Calculated properties

Within r2SCAN+rVV10, Na2LiBiO4 (P42/mnm, no. 136) is found to have a K0 of 79 GPa.